Q: What does r2SCAN meta-GGA give for InAs (space group F-43m) (under a constant hydrostatic pressure of 4 GPa, in tension along [100], other stresses relaxed, stress and strain counted from the hydrostatic state) (remark: past the first instability in r2SCAN)?
A: The d_min(In–As) at peak stress (neighbor pairs of the unstrained lattice) is 2.74 Å and the largest separation of initially neighbouring indium and arsenic atoms at the highest stress reached is 2.74 Å.